compound & case & functional & remark & shortest Cr–X distance (X = any atom) [Å] \\
\hline
an extra Cr atom in amorphous InGaZnO4 & charge +4, mean over cells' lowest sites & DFT-r2SCAN & this method missed its lab check; a learned potential made the glass & 1.77 \\